{"formula": "amorphous Ga-Zn oxide (Ga:Zn = 1:2)", "case": "Ga atom (with a share of the trapped electrons; neighbours O at 1.88, 1.90 and 1.91 Å; nearest metal Zn at 2.42 Å; 4.68 Å from the defect) at interstitial H (charge -1; as a hydroxyl; nearest metals Ga at 2.5 Å, Zn at 2.6 Å, Zn at 2.7 Å, Zn at 2.8 Å and Ga at 2.8 Å)", "xc": "r2SCAN ΔSCF", "remark": "not checked against measurements; a learned potential made the glass; metals trap two of the electrons, and in HSE06 such forms are almost never as stable as charge +1; without the cell's charged background, about 0.2 eV higher per unit of positive charge", "gallium 2p core-level binding energy minus its mean value in the film without defects [eV]": -0.51}
{"formula": "S diffusion into the Al-terminated γ-TiAl(110) surface", "case": "indices of the four-atom cell, 1.5 S atoms/nm², from its most stable site up to 2.15 Å deep to that 2.15 to 5 Å deep", "xc": "rev-vdW-DF2", "remark": "not checked against measurements; metastable, as a structure with a displaced host atom lies lower", "overall ΔE‡ (no ZPE correction) [eV]": 2.32, "zero-point energy correction to the barrier [eV]": -0.02, "kinetic prefactor (300 °C) [s⁻¹]": 8.2e+12}
{"formula": "the reaction Al(CH3CH(CH2)CH3)* + H* → Al* + CH3CH(CH3)CH3* on Al-terminated NiAl(100)", "xc": "optB88-vdW//rev-vdW-DF2", "remark": "the same calculation in rev-vdW-DF2 missed its lab check", "E_TS − E_IS, with the reactants adsorbed separately as the initial state [eV]": 1.97}
{"formula": "cubic yttrium(III) oxide", "sg": "No. 206", "case": "cobalt substituting for yttrium, charge -2, spin 1, on the Y site with 6 O at a mean 2.28 Å, about C1 symmetry, nucleus: Y with 6 O at 2.23 to 2.36 Å, 3.27 Å from the atom with the most spin", "xc": "HSE06", "spin density integrated over the atom's Voronoi cell [electrons]": -0.033, "atomic s spin population ρ_s (PAW sphere) [electrons]": -0.001, "p-projected spin magnetization within the atom's PAW sphere [electrons]": -0.007, "d-orbital spin population in the atom's PAW sphere [electrons]": -0.016, "f-orbital spin population in the atom's PAW sphere [electrons]": -0.002}
{"formula": "pristine Ru(0001)", "case": "band of the antisymmetric Si-C stretch of CH3 bonded to Ru and Si (one mode per cell) at the reacting site after the step SiHMe3 → SiMe3* + H*, computational cell 1.0 nm² in area", "xc": "rev-vdW-DF2", "remark": "the product may have lower forms", "d_avg of the bonds involved in the stretching mode [angstrom]": 1.934}
{"formula": "aluminium nitride (AlN)", "case": "pair made of the nitrogen self-interstitial and germanium substituting for aluminum, charge -1, spin 1/2, about Cs symmetry, nucleus: N with 3 Al at 1.83 to 1.91 Å and 1 Ge at 2.03 Å, 2.03 Å from the atom with the most spin", "xc": "HSE06", "remark": "this charge is never the stable one", "¹⁴N principal hyperfine coupling constant (smallest in magnitude) [MHz]": 33.7, "principal component of A(¹⁴N) with the second-largest magnitude [MHz]": 33.8, "largest-magnitude principal value of the ¹⁴N hyperfine tensor [MHz]": 55.4, "core-polarization contribution to the ¹⁴N isotropic hyperfine coupling constant [MHz]": -6.69}
{"formula": "clean Ge(100)-p(2×2) surface with asymmetric dimers", "case": "N atom (in C2H6N; bonded to 2 C, and to Ge of the surface) of the adsorbed product of the step ZrCp(NMe2)3 → Zr(C5H5)(NMe2)2* + NMe2*, surface concentration Γ = 0.78 nm⁻²", "xc": "HSE06 ΔSCF on r2SCAN+rVV10 geometries", "remark": "not checked against measurements; the product may have lower forms", "N 1s core-level binding-energy shift relative to N bonded to 2 C and Zr in gaseous ZrCp(NMe2)3, averaged over 3 such atoms [eV]": -0.31}
{"formula": "interstitial O near the interface of SiO2 on the polar faces of 4H-SiC", "case": "2.2 Å into the 4H-SiC from interface 2, the C face, (000-1), of 4H-SiC against SiO2, bonded to 3 Si at charge +2, bonded to 1 C + 2 Si at charge -2", "xc": "HISS", "remark": "one site in one model; includes a wider rearrangement of the stack; involves a charge that breaks a bond of the interface's own; the defect moves or rebonds away from this site; its depth differs with its charge; the same calculation in HSE06 missed its lab check", "ε(+2/+1) − E_VBM, 4H-SiC [eV]": 1.08, "ε(+1/0) − E_VBM, 4H-SiC [eV]": 2.02}